{"compound": "Cd2Cu4Si2Te3Se5", "space_group": "Cm", "method": "OFR2", "remark": "doubtful: it includes the strain energy of another functional's geometry", "ΔE_f [eV atom⁻¹]": -0.22}
{"compound": "Ni8Sb", "space_group": "I4/mmm", "method": "r2SCAN+rVV10", "remark": "doubtful: it includes the strain energy of another functional's geometry", "ΔE_f [eV atom⁻¹]": -0.01}